| Compound | Space group | Theory | Absorption of a small sphere in water (400 to 700 nm) [μm²/μm³] | Absorption of a small sphere in water (700 to 1350 nm) [μm²/μm³] |
|---|---|---|---|---|
| BaAgZnGa₂ | I4̄m2 | DFT-r2SCAN | 21 | 6.1 |
| NiS₂ | P2₁/c | r²SCAN+rVV10 | 11 | 3.7 |
| MgZrRhPt | F4̄3m | DFT-r2SCAN | 17 | 8.2 |
| Nb₃Mn | Immm | DFT-r2SCAN | 12 | 3.0 |
| Ti₃Ni₂Zn₃ | P6̄2m | DFT-r2SCAN | 14 | 4.6 |
| InZr5S8 | C2/m | DFT-r2SCAN | 13 | 14 |
| BaAg₂In | P6₃/mmc | DFT-r2SCAN | 35 | 6.8 |
| LaYPd₂As₂ | P3̄m1 | DFT-r2SCAN | 13 | 2.2 |
| Ca₂YPd₂ | P4/mbm | DFT-r2SCAN | 25 | 6.4 |
| Ti6RhAu | Pm-3 | DFT-r2SCAN | 17 | 3.2 |
| Ba₈In₃ | Pm3̄m | DFT-r2SCAN | 30 | 7.6 |
| CaLaPdGe₂ | C2/m | DFT-r2SCAN | 18 | 6.3 |
| Ag₂AuTe₃ | Immm | DFT-r2SCAN | 26 | 2.5 |
| Mg₃Rh₂Pd | P4/mmm | DFT-r2SCAN | 24 | 5.6 |
| CaCu₄Ga | Cmmm | DFT-r2SCAN | 32 | 2.4 |
| CaLa2Ag9 | R-3m | DFT-r2SCAN | 30 | 3.6 |
| La3Ir2Si2 | Cmcm | DFT-r2SCAN | 14 | 6.2 |
| LaNi₃ | R3̄m | DFT-r2SCAN | 17 | 4.8 |
| ZrNi₉Sn₂ | P4/mmm | DFT-r2SCAN | 16 | 2.9 |
| SrAgGe | Imm2 | DFT-r2SCAN | 11 | 3.9 |
| ScAu₆Zn₅ | Cmmm | DFT-r2SCAN | 13 | 2.8 |
| NpPtPH | P3m1 | DFT-r2SCAN | 13 | 7.1 |
| BaLaMg₂ | P4/mmm | DFT-r2SCAN | 26 | 7.4 |
| Y₆C₂S | C2/m | DFT-r2SCAN | 22 | 10 |